Simulation summary

θ-Al2O3 in C2/m, N on O's site next to interstitial H, in its lowest form at each charge
functional: HSE06
remark: the pair may not be bound; its two charges lie on unlike sites or axes; not checked against measurements
ε(+2/0) − E_VBM at ΔV/V = -1.5% (hydrostatic): 0.747 eV
ε(+2/0) − E_VBM at ΔV/V = +1.5% (hydrostatic): 0.803 eV
Fermi level above EV at which the stable charge state changes between +2 and 0, with -2% biaxial strain in the (001) plane: 0.559 eV
Fermi level above EV at which the stable charge state changes between +2 and 0, with +2% biaxial strain in the (001) plane: 0.991 eV
ε(+2/0) − E_VBM under [100] uniaxial stress at -1% strain: 0.716 eV
ε(+2/0) − E_VBM under [100] uniaxial stress at +1% strain: 0.833 eV